According to HSE06 at r2SCAN's lattice, Sc on Al's site next to interstitial N in wurtzite AlN (P63mc) (charge +2, C1 but nearly Cs symmetry) has a N–N bond length at the defect of 1.171 angstrom.